At the DFT (r2SCAN) level, the platinum-oxygen pair (Pt_Si–O_i) in diamond cubic silicon (space group Fd-3m) (charge 0) (remark: such values missed their lab check; one k-point can split like atoms by about 0.3 eV; the frozen core may make Si's shifts 10 to 20% too large) shows an initial-state contribution to the Si 2p XPS binding-energy shift from the pristine crystal, averaged over 2 atoms 3.9 Å from the defect centre of 0.08 eV, an initial-state Si 2p core-level shift ΔE_B with respect to the perfect crystal for the atom at 4.7 Å from the defect centre of -0.13 eV, an initial-state Si 2p core-level shift ΔE_B with respect to the perfect crystal for the atom at 4.8 Å from the defect centre of -0.06 eV and an initial-state Si 2p core-level shift ΔE_B with respect to the perfect crystal for the atom at 5.0 Å from the defect centre of 0.03 eV.